Simulation summary

HSE06 ΔSCF on r²SCAN+rVV10 geometries run on hexagonal La2O3 with a bare (0001) surface, I atom (bonded to 3 La of the surface) of reacted SiH2I2 (split into H2ISi (on La and O) and I (on La)), coverage 0.83 per nm² (remark: not checked against measurements; other products may be lower; a little less sure, as it converged slowly) finished: I 3d5/2 BE shift (reference: I attached to Si in SiH2I2 vapor) = -3.15 eV